DFT results

transition-state theory on optB88-vdW//r2SCAN+rVV10 run on amorphous Al₂O₃ with 7.2 OH per 100 Å² of surface, MoO2Cl2 adsorbed on a full inhibitor layer of 1,2,4-triazole (bound by triazole + OH* → C2H2N3* + H2O; 2.7 per nm²), 1.11 nm² supercell (remark: not checked against measurements; one patch of a glass that a learned potential made; the slab has a lower form; with estimated vibrations) finished: molecular desorption activation energy from the local Arrhenius slope at 400 °C = 1.22 eV, base-10 logarithm of the rate constant for desorption of the intact molecule in s⁻¹ at 250 °C = 5.5, base-10 logarithm of the rate constant for desorption of the intact molecule in s⁻¹ at 400 °C = 8.2, base-10 logarithm of the rate constant for desorption of the intact molecule in s⁻¹ at 550 °C = 9.8
transition-state theory on rev-vdW-DF2//r2SCAN+rVV10 run on bare Pt(111) slab, MoO2Cl2 adsorbed on a full inhibitor layer of aniline (bound by aniline → aniline*; 1.8 per nm²), less one molecule per cell,, 1.67 nm² supercell (remark: not checked against measurements; with estimated vibrations) finished: molecular desorption activation energy from the local Arrhenius slope at 400 °C = 1.56 eV, base-10 logarithm of the rate constant for desorption of the intact molecule in s⁻¹ at 250 °C = 2.4, base-10 logarithm of the rate constant for desorption of the intact molecule in s⁻¹ at 400 °C = 5.7, base-10 logarithm of the rate constant for desorption of the intact molecule in s⁻¹ at 550 °C = 7.8